Relaxed structures from a DFT study of interstitial Ar in MgZnSe2 (P-4m2)

They can include metastable forms and reference structures, such as a clean host or a free molecule. Learned potentials proposed many of the starting structures, and made any amorphous part.

A periodic cell (ArMg12Se24Zn12), relaxed in r2SCAN+rVV10 with forces of up to 0.12 eV/Å left:
49
Lattice="-4.0806 -8.1612 -5.8158 4.0806 -8.1612 5.8158 -8.1612 4.0806 5.8158" pbc="T T T"
Zn -6.479 -6.143 -2.913
Se -2.13 -12.082 -1.951
Se -6.02 -8.137 -1.538
Se -6.093 -4.116 -1.549
Se -1.835 -8.207 -1.437
Se -1.962 -4.07 -1.45
Mg -3.76 -12.518 0.037
Mg -8.052 -8.157 0.015
Mg -3.977 -8.2 0.006
Mg -4.071 -4.126 0.027
Mg -8.119 -4.045 -0.021
Mg 0.036 -3.954 0.161
Se -1.535 -14.134 0.651
Se -0.091 -10.434 1.423
Se -4.04 -10.32 1.443
Se -0.03 -6.153 1.42
Se 0.031 -1.768 1.439
Se -4.005 -6.167 1.543
Se -8.001 -6.073 1.479
Se -3.854 -2.032 1.503
Se -7.769 -2.039 1.577
Ar -11.001 -2.335 1.688
Zn -10.106 -5.928 2.685
Zn 1.914 -10.363 2.758
Zn -6.056 -10.268 2.857
Zn -2.068 -10.232 2.885
Zn -6.014 -6.16 2.947
Zn -1.971 -6.154 2.936
Zn -1.875 -2.071 2.966
Zn -5.77 -2.038 2.983
Zn -9.202 -2.025 3.519
Se 1.826 -8.282 3.973
Se -6.07 -8.242 4.296
Se -1.985 -8.211 4.286
Se -5.954 -4.116 4.323
Se -1.834 -4.129 4.318
Se -6.214 -12.189 4.402
Se -6.109 -0.055 4.441
Mg -8.342 -8.163 5.459
Mg 3.747 -8.046 5.567
Mg -4.002 -8.184 5.824
Mg -3.886 -4.138 5.821
Mg 0.081 -8.048 5.868
Mg -7.961 -4.226 5.908
Se -4.186 -6.171 7.337
Se -4.012 -2.073 7.304
Se -0.486 -6.172 7.524
Zn -6.13 -2.041 8.57
Zn -2.36 -6.152 8.955

A periodic cell (ArMg12Se24Zn12, charge +2), relaxed in r2SCAN+rVV10 with forces of up to 0.12 eV/Å left:
49
Lattice="-4.0806 -8.1612 -5.8158 4.0806 -8.1612 5.8158 -8.1612 4.0806 5.8158" pbc="T T T"
Ar -4.025 -8.785 -4.501
Zn -6.113 -6.091 -2.893
Se -2.096 -8.239 -1.666
Se -6.03 -8.244 -1.624
Se -2.171 -4.077 -1.613
Se -6.131 -4.075 -1.488
Se -1.874 -12.361 -1.282
Mg -8.05 -8.192 -0.038
Mg -4.054 -8.156 -0.023
Mg -8.189 -4.068 0
Mg -4.104 -4.132 0.039
Mg -4.043 -12.238 0.093
Se -4.005 -10.155 1.526
Se -8.151 -6.158 1.487
Se -8.139 -2.064 1.543
Se -4.007 -2.084 1.5
Se 0.002 -13.833 1.573
Se -0.028 -9.701 1.642
Se -4.08 -6.158 1.572
Se -0.092 -5.803 1.802
Se -0.004 -3.386 1.834
Zn -6.021 -10.225 2.828
Zn -10.203 -2.054 2.817
Zn -6.059 -2.09 2.829
Zn -6.143 -6.158 2.916
Zn -2.055 -10.17 3.011
Zn 2.02 -10.101 2.952
Zn -9.983 -6.402 3.029
Zn 2.04 -6.132 2.978
Zn -2.223 -2.288 3.1
Zn -2.241 -6.146 3.165
Se -5.937 -0.02 4.162
Se -6.133 -12.199 4.273
Se -6.156 -8.192 4.327
Se -6.137 -4.071 4.284
Se -2.044 -8.181 4.434
Se 2.09 -8.108 4.38
Se -2.138 -4.17 4.575
Mg -8.114 -10.831 5.094
Mg -8.122 0.214 5.214
Mg -8.241 -3.839 5.641
Mg -4.12 -8.177 5.874
Mg 0.041 -8.128 5.895
Mg -8.024 -7.656 6.001
Mg -4.234 -4.096 5.974
Se -4.131 -6.157 7.421
Se 0.023 -6.101 7.39
Se -4.106 -2.003 7.403
Zn -2.034 -6.073 8.684

A periodic cell (ArMg12Se24Zn12, charge -2), relaxed in r2SCAN+rVV10:
49
Lattice="-4.0806 -8.1612 -5.8158 4.0806 -8.1612 5.8158 -8.1612 4.0806 5.8158" pbc="T T T"
Zn -6.34 -6.055 -2.988
Se -2.077 -12.399 -1.668
Se -2.153 -4.097 -1.679
Se -6.151 -8.112 -1.595
Se -6.177 -4.029 -1.608
Se -2.163 -8.897 -1.171
Mg -0.143 -12.049 -0.072
Mg -0.112 -4.206 -0.14
Mg -4.103 -4.03 -0.108
Mg -4.006 -12.17 -0.031
Mg -4.167 -8.18 0.001
Mg -8.136 -8.146 -0.006
Mg -8.147 -4.015 -0.021
Se -0.523 -14.088 1.26
Se 0.009 -2.098 1.35
Se -7.616 -1.9 1.261
Se -0.033 -10.019 1.434
Se -4.057 -6.077 1.442
Se -8.114 -6.108 1.5
Se -3.915 -2.02 1.48
Se -4.209 -10.2 1.592
Se 0.018 -6.093 1.558
Ar -10.273 -3.443 1.839
Zn -2.059 -10.136 2.808
Zn -10.258 -6.331 2.795
Zn -1.899 -2.003 2.848
Zn 1.867 -10.239 2.886
Zn 2.027 -6.276 2.892
Zn -6.057 -6.148 2.868
Zn -2.017 -6.043 2.854
Zn -6.2 -10.229 2.971
Zn -5.873 -2.053 2.953
Zn -8.649 -2.043 3.706
Se -2.086 -8.074 4.189
Se -6.21 -12.243 4.336
Se 1.925 -8.243 4.269
Se -6.177 -8.148 4.304
Se -5.962 -4.147 4.268
Se -1.979 -4.016 4.263
Se -6.083 0.033 4.299
Mg -8.208 -3.846 5.58
Mg -0.107 -8.128 5.803
Mg 3.906 -8.059 5.815
Mg -4.084 -8.044 5.755
Mg -3.981 -4.094 5.819
Se -0.238 -6.07 7.296
Se -4.095 -2.049 7.316
Se -4.191 -6.086 7.362
Zn -2.182 -6.098 8.745

A periodic cell (ArMg12Se24Zn12, charge +1, atomic moments summing to 0.7 μB), relaxed in r2SCAN+rVV10:
49
Lattice="-4.0806 -8.1612 -5.8158 4.0806 -8.1612 5.8158 -8.1612 4.0806 5.8158" pbc="T T T"
Ar -3.991 -8.617 -4.722
Zn -6.104 -6.049 -2.901
Se -6.053 -8.18 -1.6
Se -2.074 -8.213 -1.644
Se -2.071 -4.053 -1.475
Se -6.157 -4.067 -1.449
Se -1.839 -12.462 -1.348
Mg -8.095 -8.155 -0.054
Mg -0.069 -8.075 -0.093
Mg -4.025 -12.3 0.024
Mg -4.049 -8.14 -0.039
Mg -8.236 -4.049 0.021
Mg -4.103 -4.088 0.056
Se -3.984 -10.189 1.453
Se -8.175 -6.14 1.508
Se -4.085 -6.148 1.548
Se 0.037 -13.786 1.608
Se -0.11 -6.122 1.564
Se -4.021 -2.055 1.57
Se -8.147 -2.033 1.558
Se 0.002 -9.896 1.667
Se 0.021 -3.01 2.116
Zn -6.008 -10.193 2.758
Zn 1.956 -6.189 2.808
Zn -6.134 -6.114 2.888
Zn -10.179 -1.984 2.898
Zn -6.087 -2.027 2.898
Zn -2.061 -10.204 2.989
Zn 2.061 -10.155 3.007
Zn -10.051 -6.346 3.046
Zn -2.134 -6.186 3.029
Zn -2.133 -2.222 3.114
Se -6.143 -12.124 4.231
Se -6.115 -8.179 4.272
Se 2.05 -8.088 4.326
Se -6.148 -4.073 4.283
Se -6.075 0.028 4.271
Se -2.04 -8.197 4.393
Se -2.128 -4.23 4.51
Mg -8.186 -10.764 5.053
Mg -8.136 -0.078 5.69
Mg -4.099 -8.166 5.854
Mg 0.031 -8.143 5.889
Mg -8.007 -7.716 5.92
Mg -4.205 -4.115 5.926
Se -4.095 -2.007 7.339
Se -4.133 -6.153 7.409
Se 0 -6.116 7.414
Zn -2.076 -6.064 8.732

A periodic cell (ArMg12Se24Zn12, charge +2), relaxed in r2SCAN+rVV10 with forces of up to 0.12 eV/Å left:
49
Lattice="-4.0806 -8.1612 -5.8158 4.0806 -8.1612 5.8158 -8.1612 4.0806 5.8158" pbc="T T T"
Zn -2.076 -10.277 -2.913
Zn -6.066 -6.466 -2.807
Se -2.053 -8.215 -1.597
Se -2.117 -12.275 -1.478
Se -6.163 -8.503 -1.462
Se -6.169 -4.438 -1.464
Se -2.087 -4.181 -1.536
Mg -4.05 -8.293 -0.071
Mg -4.1 -4.098 -0.046
Mg -0.125 -0.093 -0.002
Mg -4.077 -12.272 0.122
Mg -8.219 -4.094 0.076
Se -4.228 -6.194 1.374
Se 0.093 -6.23 1.38
Se -4.196 -2.01 1.424
Se -0.059 -14.387 1.525
Se -0.022 -10.337 1.487
Se -0.034 -2.171 1.491
Se -8.169 -1.957 1.484
Se -4.071 -10.219 1.612
Se -8.185 -6.148 1.563
Zn -2.067 -6.303 2.263
Zn -2.043 -11.164 2.448
Zn -2.126 -2.037 2.636
Zn -10.224 -2.097 2.836
Zn -6.162 -6.175 2.942
Zn -6.177 -2.067 2.92
Zn -6.134 -10.29 2.988
Zn 1.897 -10.259 3.048
Zn 1.988 -6.152 2.996
Se -6.056 -8.199 4.295
Se 1.844 -8.182 4.349
Se -6.098 -4.124 4.267
Se -6.098 -0.053 4.296
Se -6.18 -12.249 4.407
Ar -2.119 -9.377 4.509
Se -2.158 -6.496 4.625
Se -2.143 -4.084 4.558
Mg -8.145 -8.305 5.743
Mg -8.183 -4.229 5.712
Mg -8.172 -0.073 5.718
Mg -4.123 -0.031 5.88
Mg -4.276 -7.88 6.034
Mg -0.05 -7.901 5.954
Mg -4.272 -4.018 6.03
Se -4.119 -1.988 7.49
Se -4.185 -5.979 7.625
Se 0.025 -6.049 7.585
Zn -2.06 -6.116 8.878

A periodic cell (ArMg12Se24Zn12, charge +2), relaxed in r2SCAN+rVV10 with forces of up to 0.11 eV/Å left:
49
Lattice="-4.0806 -8.1612 -5.8158 4.0806 -8.1612 5.8158 -8.1612 4.0806 5.8158" pbc="T T T"
Mg -4.158 -8.09 -5.631
Zn -2.068 -10.232 -2.881
Zn -2.147 -6.176 -2.901
Zn -6.15 -6.161 -2.787
Se -2.212 -4.04 -1.666
Se -6.131 -8.232 -1.472
Se -2.095 -8.179 -1.516
Se -6.16 -4.091 -1.498
Se -2.109 -12.242 -1.445
Mg -0.232 -3.54 -0.299
Mg -4.089 -8.358 0.032
Mg -8.158 -4.201 0.05
Mg -4.121 -4.195 -0.008
Mg -0.069 -12.069 0.106
Se -0.07 -9.897 1.469
Se -8.248 -6.259 1.537
Se -4.151 -6.273 1.48
Se -4.041 -2.151 1.465
Se -0.108 -14.163 1.571
Se -4.057 -10.346 1.589
Se -8.231 -2.215 1.624
Se -0.067 -1.996 1.637
Ar -0.34 -6.506 2.488
Zn -6.077 -2.378 2.737
Zn -6.202 -6.389 2.84
Zn -2.037 -10.213 2.925
Zn 1.889 -10.102 2.876
Zn -2.128 -2.088 2.968
Zn -5.967 -10.31 3.077
Zn -2.855 -6.197 3.46
Se -5.988 -4.346 4.161
Se -6.013 -0.315 4.191
Se -6.191 -8.265 4.398
Se 2.011 -8.156 4.395
Se -2.102 -4.124 4.392
Se -6.196 -12.324 4.467
Se -2.23 -8.285 4.482
Mg -8.057 -3.908 5.498
Mg -0.094 -8.207 5.873
Mg -0.057 -4.253 5.934
Mg -4.146 -4.128 5.908
Mg -4.051 -0.142 5.894
Mg -4.231 -8.319 6.012
Se -7.054 -1.445 6.057
Se -4.184 -6.182 7.409
Se -0.09 -6.265 7.51
Se -3.855 -2.146 7.453
Zn -2.168 -5.912 8.664
Zn -5.516 -2.016 9.124

A periodic cell (ArMg12Se24Zn12, charge +1, atomic moments summing to 0.7 μB), relaxed in r2SCAN+rVV10 with forces of up to 0.11 eV/Å left:
49
Lattice="-4.0806 -8.1612 -5.8158 4.0806 -8.1612 5.8158 -8.1612 4.0806 5.8158" pbc="T T T"
Zn -6.103 -6.208 -2.938
Ar -1.646 -5.383 -1.605
Se -6.002 -4.136 -1.609
Se -1.999 -12.398 -1.478
Se -2.015 -8.485 -1.48
Se -6.141 -8.162 -1.492
Se -2.175 -2.653 -0.932
Mg -8.094 -4.237 -0.192
Mg -4.098 -8.194 0
Mg -0.056 -3.813 0.149
Mg -4.218 -3.859 0.174
Se -4.014 -6.079 1.441
Se -0.047 -6.052 1.428
Se -8.145 -2.232 1.387
Se 0.014 -14.381 1.459
Se -4.076 -10.24 1.513
Se -0.033 -10.237 1.453
Se -8.151 -6.197 1.455
Se 0.079 -1.903 1.731
Se -4.223 -1.915 1.777
Zn -10.209 -3.075 2.323
Zn -6.086 -6.17 2.795
Zn -6.131 -10.261 2.856
Zn -2.043 -10.228 2.89
Zn -10.082 -6.369 2.941
Zn -2.023 -6.152 2.908
Zn -6.279 -2.074 3.031
Zn -2.063 -2.045 2.976
Se -6.159 -12.297 4.248
Se -6.093 -8.201 4.192
Se 1.98 -7.944 4.192
Se -2.017 -8.204 4.27
Se -6.139 -4.175 4.257
Se -2.01 -4.121 4.276
Se -6.305 0.011 4.328
Mg -4.093 -8.269 5.747
Mg 3.993 -8.263 5.715
Mg -4.075 -4.154 5.74
Mg -4.163 -0.059 5.731
Mg -8.058 -8.225 5.778
Mg 0.004 -8.223 5.832
Mg -8.125 -4.094 5.806
Mg 0.004 -4.128 5.825
Se -4.069 -2.1 7.244
Se -4.072 -6.205 7.261
Se 0.002 -6.162 7.35
Zn -6.132 -5.921 8.465
Zn -6.13 -1.909 8.494
Zn -2.054 -6.171 8.692

A periodic cell (ArMg12Se24Zn12, charge +1, atomic moments summing to 0.7 μB), relaxed in r2SCAN+rVV10:
49
Lattice="-4.0806 -8.1612 -5.8158 4.0806 -8.1612 5.8158 -8.1612 4.0806 5.8158" pbc="T T T"
Zn -6.126 -5.92 -3.146
Zn -2.171 -10.199 -2.797
Ar -5.43 -9.475 -1.598
Se -2.057 -12.286 -1.537
Se -2.173 -8.123 -1.47
Se -2.07 -4.105 -1.543
Se -6.239 -6.805 -0.938
Mg -4.158 -4.113 -0.079
Mg -4.048 -12.202 0.013
Mg -0.057 -8.204 -0.038
Mg -8.171 -4.09 0.036
Mg -8.286 -7.935 0.175
Mg -4.084 -7.863 0.182
Se 0.03 -2.224 1.38
Se 0.019 -14.349 1.468
Se 0.014 -10.247 1.472
Se -4.108 -10.097 1.481
Se 0.018 -6.176 1.493
Se -4.067 -2.068 1.48
Se -8.159 -2.036 1.547
Se -4.008 -5.929 1.734
Se -8.275 -5.973 1.76
Zn -2.063 -3.022 2.329
Zn -2.041 -10.07 2.747
Zn -6.107 -10.198 2.927
Zn -10.204 -2.057 2.901
Zn -6.109 -2.092 2.893
Zn -1.931 -6.318 2.96
Zn -6.137 -6.085 2.997
Se -2.101 -12.045 4.23
Se 2.072 -8.166 4.214
Se -6.002 -0.027 4.218
Se -6.1 -12.251 4.284
Se -6.093 -8.163 4.293
Se -2.02 -4.348 4.348
Se -6.136 -4.042 4.345
Se -2.002 -8.27 4.354
Mg -8.085 -0.155 5.642
Mg -8.156 -8.211 5.767
Mg -4.077 -8.164 5.841
Mg 0.098 -8.163 5.786
Mg -4.093 -4.079 5.833
Mg -8.171 3.992 5.766
Se -0.03 -6.107 7.286
Se -4.012 -1.973 7.277
Se -4.072 -6.121 7.35
Zn -6.074 -2.046 8.646
Zn -6.121 -6.149 8.7
Zn -2.038 -6.118 8.723

A periodic cell (ArMg12Se24Zn12), relaxed in r2SCAN+rVV10 with forces of up to 0.11 eV/Å left:
49
Lattice="-4.0806 -8.1612 -5.8158 4.0806 -8.1612 5.8158 -8.1612 4.0806 5.8158" pbc="T T T"
Zn -6.174 -6.113 -2.907
Zn -2.031 -10.34 -2.821
Zn -2.042 -6.001 -2.805
Se -2.05 -12.328 -1.477
Se -6.108 -8.16 -1.539
Se -6.077 -4.061 -1.548
Se -2.047 -4.006 -1.47
Se -2.038 -8.168 -1.446
Mg -8.129 -8.167 -0.015
Mg -4.092 -8.139 0.016
Mg -8.071 -4.067 -0.049
Mg -4.091 -4.069 0.043
Ar -10.194 -4.085 1.299
Se -0.089 -14.208 1.55
Se -4.064 -10.192 1.498
Se 0.002 -10.201 1.513
Se -4.056 -6.111 1.543
Se 0.006 -6.133 1.524
Se -4.082 -2.031 1.547
Se -8.047 -6.205 1.564
Se -0.082 -2.137 1.562
Se -8.068 -1.939 1.569
Zn -6.125 -10.188 2.826
Zn -2.036 -10.184 2.881
Zn -2.019 -6.121 2.906
Zn -2.07 -2.071 2.942
Zn -6.061 -6.151 2.956
Zn -6.082 -1.999 2.958
Se -6.117 -12.24 4.107
Se -6.109 -8.205 4.298
Se -2.035 -8.163 4.27
Se 1.99 -8.172 4.252
Se -6.118 -4.075 4.29
Se -2.052 -4.105 4.315
Se -6.106 0.044 4.313
Mg 3.999 -8.173 5.746
Mg -8.149 -8.15 5.815
Mg -4.062 -8.151 5.795
Mg -0.02 -8.184 5.811
Mg -8.141 -4.083 5.826
Mg -4.097 -4.083 5.816
Mg -0.024 -4.094 5.84
Mg -8.145 -0.028 5.822
Se -0.017 -6.151 7.321
Se -4.117 -6.126 7.312
Se -4.106 -2.038 7.313
Zn -6.129 -6.12 8.692
Zn -2.07 -6.142 8.654
Zn -6.121 -2.057 8.695

A periodic cell (ArMg12Se24Zn12), relaxed in r2SCAN+rVV10 with forces of up to 0.17 eV/Å left:
49
Lattice="-4.0806 -8.1612 -5.8158 4.0806 -8.1612 5.8158 -8.1612 4.0806 5.8158" pbc="T T T"
Ar -4.593 -5.967 -2.876
Zn -7.153 -6.08 -2.26
Se -1.966 -12.284 -1.516
Se -2.015 -8.11 -1.521
Se -2.059 -4.079 -1.509
Se -6.335 -8.229 -1.365
Se -6.491 -3.929 -1.329
Mg -4.122 -8.108 -0.057
Mg -4.209 -4.043 -0.082
Mg 0.003 -8.247 0.043
Mg -0.046 -4.045 0.059
Mg -8.642 -3.749 0.134
Mg -8.299 -8.155 0.225
Se -4.102 -10.201 1.396
Se -4.05 -6.057 1.422
Se -0.053 -10.368 1.516
Se -0.001 -6.151 1.512
Se -8.23 -5.947 1.47
Se -3.956 -2.074 1.525
Se 0.047 -1.956 1.566
Se -7.685 -1.934 1.658
Zn -6.115 -5.983 2.728
Zn -6.138 -10.265 2.794
Zn -2.141 -10.243 2.853
Zn 2.006 -10.249 2.88
Zn 2.004 -6.169 2.927
Zn -2.048 -6.137 2.867
Zn -9.741 -1.994 2.917
Zn -1.988 -2.029 2.924
Zn -10.154 -6.102 2.965
Zn -5.812 -2.031 3.109
Se -6.131 -12.45 3.949
Se -6.056 -8.076 3.948
Se -2.079 -8.193 4.227
Se 2.031 -8.214 4.284
Se -6.099 -4.122 4.33
Se -2.004 -4.104 4.268
Se -6.13 0.039 4.372
Mg -7.94 -8.219 5.638
Mg -4.209 -8.337 5.712
Mg -0.037 -8.272 5.754
Mg -4.045 -4.156 5.796
Mg 0.042 -4.109 5.773
Se -6.749 -10.308 6.502
Se -4.221 -6.259 7.202
Se -0.061 -6.209 7.237
Se -4.159 -2.135 7.341
Zn -2.191 -6.33 8.5
Mg -3.965 -4.146 11.448

A periodic cell (ArMg12Se24Zn12, charge -1, atomic moments summing to 0.5 μB), relaxed in r2SCAN+rVV10:
49
Lattice="-4.0806 -8.1612 -5.8158 4.0806 -8.1612 5.8158 -8.1612 4.0806 5.8158" pbc="T T T"
Zn -5.955 -6.126 -2.817
Se -2.026 -12.284 -1.48
Se -6.061 -8.196 -1.493
Se -6.064 -4.081 -1.513
Se -1.924 -8.25 -1.422
Se -1.972 -4.096 -1.436
Mg -4.038 -8.259 0.033
Mg -4.069 -4.098 0.011
Mg -8.089 -3.941 0.048
Mg -8.077 -8.207 0.07
Mg -0.035 -0.057 0.066
Se -4.291 -10.325 1.469
Se -0.035 -6.25 1.541
Se -4.055 -6.177 1.487
Se -8.175 -6.089 1.486
Se -4.019 -2.033 1.499
Se 0.126 -14.326 1.581
Se 0.033 -2.1 1.584
Se -8.165 -1.895 1.594
Ar -1.248 -9.46 2.049
Zn -6.319 -10.434 2.781
Zn -6.126 -6.185 2.839
Zn -6.059 -1.96 2.849
Zn -10.151 -6.156 2.942
Zn -2.024 -2.054 2.944
Zn 1.962 -6.171 2.954
Zn -2.091 -6.136 2.959
Zn -10.109 -2.091 3.033
Zn -3.432 -10.064 3.865
Se -6.135 -8.349 4.015
Se -6.005 -4.053 4.094
Se -2.038 -4.085 4.296
Se -6.115 -12.257 4.427
Se 1.967 -8.184 4.369
Se -6.028 -0.047 4.386
Se -2.331 -7.901 4.618
Mg -8.041 -8.321 5.712
Mg -0.129 -8.145 5.849
Mg -7.895 -4.213 5.769
Mg -4.112 -4.237 5.819
Mg -0.012 -4.193 5.835
Mg -8.093 -0.078 5.891
Mg -4.525 -7.855 6.039
Se -6.796 -6.37 6.676
Se -4.261 -2.151 7.288
Se 0.201 -6.167 7.413
Se -3.668 -6.006 7.609
Zn -5.774 -6.128 8.858
Zn -1.695 -6.127 8.929

A periodic cell (ArMg12Se24Zn12, charge -1, atomic moments summing to 0.5 μB), relaxed in r2SCAN+rVV10 with forces of up to 0.13 eV/Å left:
49
Lattice="-4.0806 -8.1612 -5.8158 4.0806 -8.1612 5.8158 -8.1612 4.0806 5.8158" pbc="T T T"
Zn -2.209 -6.16 -2.705
Se -1.968 -12.328 -1.53
Se -2.066 -8.267 -1.445
Se -6.098 -8.026 -1.407
Se -2.26 -4.043 -1.437
Mg -0.084 -4.079 -0.069
Mg -8.158 -8.188 0.043
Mg 0.008 -8.22 0.02
Mg -4.083 -8.161 0.075
Mg -4.253 -3.812 0.145
Mg -8.262 -3.924 0.225
Se 0.201 -14.479 1.345
Se 0.031 -6.1 1.432
Se -4.13 -5.987 1.429
Se -4.076 -10.257 1.515
Se -0.072 -10.284 1.506
Se 0.087 -2.119 1.54
Se -8.082 -6.114 1.555
Se -4.015 -1.91 1.788
Se -8.317 -1.984 1.892
Zn -2.064 0.711 1.909
Zn -2.037 -5.729 2.712
Zn -6.092 -10.265 2.934
Zn -2.087 -9.824 2.865
Zn -10.128 -6.191 2.912
Zn -6.042 -6.161 2.968
Zn -6.143 -2.076 3.017
Zn -1.906 -1.85 3.003
Ar -1.972 -13.021 3.183
Se -2.084 -7.686 4.04
Se -6.016 -12.356 4.245
Se 1.976 -8.267 4.209
Se -5.998 -8.231 4.311
Se -1.984 -3.905 4.304
Se -6.076 -4.148 4.375
Se -6.13 0.008 4.359
Se -2.221 -10.73 5.122
Mg -0.216 -8.391 5.638
Mg -8.144 3.901 5.68
Mg -3.848 -8.444 5.783
Mg -8.07 -8.273 5.805
Mg 0.059 -4.155 5.794
Mg -4.003 -4.178 5.853
Se -0.147 -6.297 7.116
Se -4.09 -6.284 7.295
Se -4.055 -2.107 7.36
Zn -6.148 -6.203 8.632
Zn -2.025 -6.225 8.65
Zn -6.129 -2.111 8.698

A periodic cell (ArMg12Se24Zn12), relaxed in r2SCAN+rVV10:
49
Lattice="-4.0806 -8.1612 -5.8158 4.0806 -8.1612 5.8158 -8.1612 4.0806 5.8158" pbc="T T T"
Zn -6.027 -6.093 -2.851
Zn -2.016 -10.243 -2.849
Se -2.019 -12.279 -1.455
Se -6.066 -8.159 -1.488
Se -1.993 -4.086 -1.455
Se -1.915 -8.225 -1.445
Se -6.178 -4.017 -1.443
Mg -4.025 -8.228 0.011
Mg -4.066 -4.039 0.02
Mg -8.086 -8.254 0.068
Mg 0.034 -4.148 0.091
Mg -0.051 -0.021 0.102
Mg -8.15 -4.068 0.208
Se -4.321 -10.31 1.501
Se -4.065 -6.154 1.458
Se -4.009 -2.006 1.52
Se -8.168 -1.906 1.547
Se 0.08 -14.267 1.609
Se -0.042 -6.251 1.552
Se -8.168 -6.196 1.561
Se 0.024 -2.085 1.596
Ar -1.218 -9.46 1.895
Zn -6.368 -10.459 2.823
Zn -6.07 -1.941 2.832
Zn -6.092 -6.228 2.868
Zn -2.11 -6.151 2.933
Zn 1.954 -6.159 2.967
Zn -10.122 -2.072 3.008
Zn -2.016 -2.053 2.964
Zn -3.105 -10.097 3.59
Se -6.093 -8.395 4.044
Se -5.968 -4.048 4.041
Se -2.041 -4.116 4.311
Se 1.974 -8.18 4.37
Se -6.053 -0.066 4.41
Se -6.089 -12.242 4.48
Se -2.365 -8.015 4.581
Mg -8.017 -8.285 5.709
Mg -7.851 -4.149 5.7
Mg -0.117 -8.157 5.84
Mg -4.134 -4.267 5.83
Mg -0.004 -4.191 5.84
Mg -4.534 -7.839 6.071
Se -6.747 -6.316 6.639
Se -4.271 -2.182 7.3
Se 0.144 -6.163 7.415
Se -3.637 -6.017 7.624
Zn -5.765 -6.112 8.845
Zn -1.712 -6.137 8.996

A periodic cell (ArMg12Se24Zn12), relaxed in r2SCAN+rVV10 with forces of up to 0.12 eV/Å left:
49
Lattice="-4.0806 -8.1612 -5.8158 4.0806 -8.1612 5.8158 -8.1612 4.0806 5.8158" pbc="T T T"
Zn -2.099 -10.313 -2.903
Zn -6.002 -6.185 -2.75
Se -2.02 -8.254 -1.552
Se -2.146 -12.362 -1.518
Se -2.097 -4.223 -1.451
Se -6.087 -8.168 -1.444
Se -6.108 -4.186 -1.399
Mg -4.016 -8.293 0.009
Mg -0.007 -8.281 0.007
Mg -0.026 -4.18 0.033
Mg -8.205 -4.15 0.078
Mg -4.07 -4.143 0.111
Se -4.222 -10.496 1.296
Se -0.037 -10.424 1.443
Se -4.207 -1.965 1.426
Se 0.008 -2.046 1.426
Se -0.006 -14.34 1.523
Se -8.124 -2.055 1.549
Se -8.175 -6.221 1.579
Se -4.096 -6.245 1.553
Se -0.083 -6.239 1.55
Zn -2.165 -11.252 2.266
Zn -2.082 -1.724 2.662
Zn -6.115 -10.324 2.884
Zn 2.008 -6.209 2.874
Zn -2.106 -5.795 2.892
Zn -10.197 -2.124 2.885
Zn -6.129 -6.198 2.954
Zn -6.105 -2.128 2.992
Zn 1.797 -10.28 3.141
Ar -2.323 -9.126 3.68
Se -2.158 -3.637 4.019
Se -5.984 -8.275 4.283
Se -6.155 -12.253 4.379
Se 1.777 -8.161 4.388
Se -6.07 -4.185 4.363
Se -6.121 -0.088 4.364
Se -2.173 -6.604 5.202
Mg -0.333 -4.452 5.608
Mg -8.124 -8.329 5.653
Mg 3.954 -8.178 5.751
Mg -3.902 -4.338 5.803
Mg -4.068 -0.116 5.872
Mg -0.16 -7.926 6.02
Mg -4.165 -7.983 6.107
Se -4.09 -2.198 7.345
Se -4.306 -6.046 7.732
Se 0.097 -6.029 7.652
Zn -2.081 -6.164 8.859

A periodic cell (ArMg12Se24Zn12, charge -2), relaxed in r2SCAN+rVV10:
49
Lattice="-4.0806 -8.1612 -5.8158 4.0806 -8.1612 5.8158 -8.1612 4.0806 5.8158" pbc="T T T"
Zn -5.884 -6.14 -2.793
Zn -1.942 -6.163 -2.723
Se -2.04 -12.284 -1.499
Se -6.069 -8.204 -1.501
Se -5.992 -4.146 -1.526
Se -1.939 -8.264 -1.397
Se -1.961 -4.082 -1.395
Mg -8.075 -3.804 -0.071
Mg -4.067 -8.293 0.042
Mg -4.073 -4.134 0.03
Mg -8.052 -8.188 0.102
Mg -0.027 -0.081 0.062
Se -4.336 -10.364 1.395
Se -8.184 -6.005 1.424
Se -0.016 -6.253 1.515
Se -4.057 -6.205 1.503
Se -4.045 -2.031 1.488
Se 0.173 -14.353 1.563
Se 0.034 -2.108 1.595
Se -8.165 -1.911 1.688
Ar -1.323 -9.494 2.089
Zn -6.275 -10.437 2.801
Zn -6.163 -6.146 2.813
Zn 1.98 -6.172 2.936
Zn -10.122 -6.141 2.925
Zn -2.061 -6.099 2.934
Zn -6.053 -1.963 2.894
Zn -2.053 -2.032 2.93
Zn -3.595 -9.991 4.035
Se -6.214 -8.298 3.986
Se -6.008 -4.059 4.127
Se -2.067 -4.053 4.252
Se -6.156 -12.307 4.397
Se 1.983 -8.179 4.366
Se -5.99 -0.034 4.4
Se -2.23 -7.764 4.629
Mg -8.072 -8.321 5.728
Mg -7.915 -4.252 5.795
Mg -4.095 -4.265 5.828
Mg -0.054 -4.22 5.797
Mg -0.099 -8.111 5.863
Mg -8.059 -0.071 5.882
Mg -4.471 -7.977 5.953
Se -6.828 -6.386 6.709
Se -4.242 -2.161 7.288
Se 0.249 -6.151 7.43
Se -3.688 -6.082 7.569
Zn -5.77 -6.131 8.863
Zn -1.702 -6.144 8.877
